Simulation summary

With r2SCAN+rVV10, we obtain for Cs3Rb4Na2As3 (space group P-3m1) a volume of 34.7 A^3/atom.
With PBE, we obtain for RbSrSb (space group P4/nmm, #129) a volume of 46.6 A^3/atom.